Simulation summary

GdCuOSe (P4/nmm), +1.5% uniaxial strain along [100]
functional: HSE06
remark: without LO-TO splitting
ω_max(Γ): 498 1/cm

AlCu₃ (No. 139)
functional: PET-OMAD-S (machine-learned potential)
bulk modulus B0: 136 GPa